Calculated properties

## wurtzite gallium mononitride (P63mc), substitutional phosphorus on the nitrogen site adjacent to substitutional phosphorus on the nitrogen site (PN–PN), defect charge 0, Cs point symmetry
HSE06 at r²SCAN's lattice results
mean distance from P to 4 Ga neighbours (for the defect's P): 2.201 Å